First-principles data

* SrTeO4(001) surface (C2/c), 6.2 Å film: r²SCAN electron affinity 4.65 eV
* GaIn2P2As (Cm), Ge replacing P (site 2 of 4), 1 in 12: r2SCAN+SOC (remark: doubtful: it includes the strain energy of another functional's geometry) substitution energy 1.67 eV
* Ru6NbTa5 (C2/m), neutral vacancy on the Ta sublattice (site 1 of 3), 24-atom cell: PBEsol density of states within about 0.4 eV of the Fermi level 0.771 states/eV per atom
* ordered CuIn0.5Ga0.5SeTe(100) surface (C2), 14.7 Å film: PBEsol computed smallest direct gap 0.829 eV
* Nb4Ba5O15 (P-3m1), Mn replacing Nb (3-fold site), 1 in 4: HSE06 (remark: doubtful: the run may have ended in a false, metastable or unconverged electronic or spin state) computed widest gap near the Fermi level 3.281 eV, computed gap between filled and empty levels 0.000 eV, largest spin moment on one atom 2.191 μB; vs lab value: undoped Nb4Ba5O15 (layered perovskite, P-3m1): band gap 3.85 eV
* Na3BS3 (C2/c), As replacing S (site 2 of 2), 1 in 12: HSE06 computed widest gap near the Fermi level 1.616 eV, computed gap between filled and empty levels 1.616 eV, net spin moment of the cell 1 μB, largest spin moment on one atom 0.247 μB
* CsLiCd3O4 (Cm), (010) surface, 7.5 Å film: HSE06 (remark: doubtful: it includes the strain energy of another functional's geometry) surface energy 0.68 J/m²
* USi (Pnma): PBEsol+SOC density of states within about 0.2 eV of the Fermi level 2.341 states/eV per atom, largest spin moment on one atom 0.937 μB, largest orbital moment on one atom, in size 0.634 μB